Simulation summary

At the DFT (PBEsol) level, NbGaCaSrO6 (I-4) shows a calculated VBM–CBM gap of 3.6 eV.

At the GW (G0W0 from PBE) level, rock-salt SrSe (Fm-3m) shows a calculated minimum direct band gap of 4.253 eV. Measurements on it find a smallest direct gap of 4.47 eV (NaCl type, single crystal, 2 K, direct gap at X point).

According to DFT-LDA, LiZr2NiIn (Cmmm) has a volume of 17 Å3/atom.

At the DFT (PBEsol) level, Li2SbNbO6 (R-3) (under uniaxial strain of -1% in the [11-20] direction) shows a unit-cell edge length a of 5.139 Å, a c-axis lattice parameter of 13.78 Å, a crystallographic density Dx of 5.158 g/cc, a nearest-neighbor distance averaged over all atoms of 1.959 Å, a distance from niobium to the closest atom in its first coordination shell of 1.973 Å and a first-shell Nb bond distance (max.) of 1.979 Å.

At the PET-MAD-S 1.6+D3(BJ) (machine-learned potential) level, AuBiF4 (Cmmm) shows a frequency of the lowest Γ-point optical mode (negative values denote imaginary frequencies) of -188.5 cm^-1.

At the LAK level, Al2In5PAs6 (Imm2) shows a me* of 0.09 m₀.

At the DFT (PBE) level, Cu6AgCo (P4/mmm) (-2% (001) biaxial strain) shows a unit-cell edge length a of 3.630 Å, a c-axis lattice parameter of 7.513 Å, a crystallographic density Dx of 9.191 g/cc, a nearest-neighbor distance averaged over all atoms of 2.544 Å, a distance from silver to the closest atom in its first coordination shell of 2.567 Å and a first-shell Ag bond distance (max.) of 2.690 Å.

According to DFT (PBEsol), SnPbTe2 (R-3m) has a volume of 32 Å3/atom.

At the MACE-MPA-0 (machine-learned potential) level, Co3IrSi4 (R3) shows a compression modulus of 252 GPa.

At the DFT (PBEsol) level, Ti2GeSi3 (C2) shows a unit-cell edge length a of 4.821 Å, a cell parameter along the b axis of 8.278 Å, a c-axis lattice parameter of 4.917 Å, a crystallographic density Dx of 4.903 g/cc, a nearest-neighbor distance averaged over all atoms of 2.549 Å and an angle between the a and c axes of the conventional cell of 119.3 °.

At the r2SCAN meta-GGA level, AlPtMo3Nb3 (R3) shows a unit-cell edge length a of 7.184 Å, a c-axis lattice parameter of 8.743 Å, a crystallographic density Dx of 10.05 g/cc and a nearest-neighbor distance averaged over all atoms of 2.587 Å.

At the GFN1-xTB (tight binding) level, Pb2SiSe4 (P2_1/c) (+0.75% (001) biaxial strain) shows a strain-induced change in total energy of 0.291 meV atom⁻¹ and an average in-plane stress (tensile positive) of 0.281 GPa.